DFT results

gas-phase reaction HfCp2Cl2 + Si(O)(OSiH3)2 → Hf(OSiCl(OSiH3)2)Cp2Cl, second reactant: a molecular model of a silanone, which is an Si=O; surface modeled: silica | collision theory for hard spheres 5 Å across (remark: not checked against measurements; no saddle was found, and the real rate may be far lower) | log10 of an upper limit on the rate constant (cm³ molecule⁻¹ s⁻¹) at 100 °C in the high-pressure limit -9.7 | log10 of an upper limit on the rate constant (cm³ molecule⁻¹ s⁻¹) at 200 °C in the high-pressure limit -9.6 | log10 of an upper limit on the rate constant (cm³ molecule⁻¹ s⁻¹) at 300 °C in the high-pressure limit -9.6 | log10 of an upper limit on the rate constant (cm³ molecule⁻¹ s⁻¹) at 400 °C in the high-pressure limit -9.5
Ga2O3 with an amorphous structure, Ga atom (neighbours O at 1.85, 1.88, 1.90 and 1.97 Å; nearest metal Ga at 2.71 Å; 1.87 Å from the defect) at an O vacancy (charge +1; the missing O was bonded to 3 Ga; nearest metals Ga at 1.8 Å, Ga at 1.9 Å, Ga at 2.6 Å, Ga at 3.1 Å and Ga at 3.5 Å) | HSE06 on r²SCAN geometries (remark: not checked against measurements; a learned potential made the glass; this method's Ga and In couplings were 30 to 70% too small in two measured radicals; the isotropic part lacks core polarization; this form is never the stable one in HSE06) | isotropic average Tr(A)/3 of the ⁶⁹Ga hyperfine tensor 315 MHz | smallest-magnitude principal value of the ⁶⁹Ga hyperfine tensor 294 MHz | intermediate-magnitude principal component of the gallium-69 hyperfine interaction 297 MHz | largest-magnitude principal component of the gallium-69 hyperfine interaction 355 MHz
gas-phase reaction Mg(iPr-amd)2 + H2O → Mg(OH)(iPr-amd) + HiPr-amd, iPr-amd: N,N'-diisopropylacetamidinato | r²SCAN-D4//PBE0-D3(BJ) (remark: not checked against measurements) | enthalpy change of the reaction at 298 K 58.2 kJ mol⁻¹
RuO2(110), starting from the clean surface, with 3.4 O per nm² each exchanged for 2 Cl, simulation cell with a 1.18 nm² cross-section parallel to the surface | r²SCAN+rVV10 (remark: its electronic state is in doubt) | ⟨q_Bader⟩ before modification, surface Ru sites taking up 1 added Cl 1.85 e | Q_Bader (mean, after modification) of surface Ru bonded to 1 added Cl 1.82 e | initial mean bond distance to back-bonded O neighbors, intact bonds, for surface Ru that takes up 1 added Cl 1.964 Å | final mean length of surviving Ru–O back bonds at surface Ru coordinated by 1 added Cl 1.968 Å
amorphous multicomponent oxide with In, Ga and Zn cations in a mole ratio of 3:1:1, Zn atom (bonded to 4 O; 2.71 Å from the defect) at an O vacancy (charge +2; the missing O was bonded to 2 In and 2 Zn; nearest metals Zn at 2.2 Å, In at 2.4 Å, In at 2.5 Å, Zn at 2.7 Å and Ga at 3.4 Å) | LAK on r²SCAN geometries (remark: such values missed their lab check; a learned potential made the glass) | ⁶⁷Zn C_Q 27.7 MHz
Mo(110) with 10.7 Cl atoms per nm² coadsorbed with a pre-existing (2×1) half monolayer of O in three-fold hollow sites, simulation cell with a 1.12 nm² cross-section parallel to the surface | r²SCAN+rVV10 (remark: a rebuilt layer, which a real surface needn't reach) | ⟨q_Bader⟩ before modification, surface Mo sites taking up 1 added Cl 0.47 e | Q_Bader (mean, after modification) of surface Mo bonded to 1 added Cl 0.68 e | mean length of the intact back bonds to Mo, O before the modification (surface Mo bonded to 1 Cl of the added atoms) 2.589 Å | mean length of the intact back bonds to Mo, O after the modification (surface Mo bonded to 1 Cl of the added atoms) 2.587 Å
the gas-phase oxygen transfer Rh(acac) + N2O → RhO(acac) + N2, acac: acetylacetonate | ωB97M-V//ωB97X-D3(BJ) (remark: this method missed its lab check on transition metals' reaction enthalpies; a ground state's spin is unsure) | ΔH of reaction at 298 K -213.3 kJ mol⁻¹ | reaction free energy ΔG at 100 °C and 1 bar -212.6 kJ mol⁻¹ | reaction free energy ΔG at 200 °C and 1 bar -212.5 kJ mol⁻¹ | reaction free energy ΔG at 300 °C and 1 bar -212.4 kJ mol⁻¹ | reaction free energy ΔG at 400 °C and 1 bar -212.3 kJ mol⁻¹
LiPt3B (space group P-62m), r2SCAN structure | r²SCAN + Boltzmann transport with a constant relaxation time (remark: this method missed its lab check on Hall coefficients for a constant mean free path; so anisotropic that a polycrystal's value can lie far from the mean) | ordinary RH at 295 K (H ∥ a, low-field limit, negative if electron-like) 1.42 ×10⁻¹⁰ m³/C | normal Hall coefficient at 295 K in a weak magnetic field parallel to c (negative for n-type conduction) -3.06 ×10⁻¹⁰ m³/C | direction-averaged ordinary low-field Hall coefficient RH at 295 K (negative for electrons) -0.070 ×10⁻¹⁰ m³/C
reaction 1/2 [CoCl2]2(g) + H2(g) → Co(s) + 2 HCl(g) | RPBE//rev-vdW-DF2 (remark: this method missed its lab check, putting depositions too far uphill) | reaction energy from total electronic energies -0.40 eV | free energy change of the reaction at 200 °C, 1 bar of each gas -0.59 eV | free energy change of the reaction at 300 °C, 1 bar of each gas -0.63 eV | free energy change of the reaction at 400 °C, 1 bar of each gas -0.67 eV
amorphous indium zinc oxide (2:1 In:Zn) with one O replaced by Cl, mean value over the sites | r²SCAN (remark: a learned potential made the glass; not checked against measurements; some sites trap no further electrons; some of its traps are shallow in r2SCAN, and may ionise in a larger cell) | charge-state transition level (+/−) under the CBM -1.24 eV
CH3CCH2N(CH3)CH3 adsorbed on Al/Ni-terminated NiAl(110) | rev-vdW-DF2 | d(C_ads–Ni_surf), shortest 2.04 Å | d(C_ads–Al_surf), shortest 2.04 Å | d(N_ads–Al_surf), shortest 2.13 Å | longest C-C bond length in the adsorbate 1.53 Å | longest intra-adsorbate C-N bond length 1.52 Å
electron ionization of gaseous PtI with loss of a neutral iodine atom to leave Pt⁺ + 2e⁻ | B2GP-PLYP-D3(BJ)//ωB97X-D3(BJ) (remark: not checked against measurements; includes a large, rough spin-orbit shift) | thermochemical threshold at 0 K 11.46 eV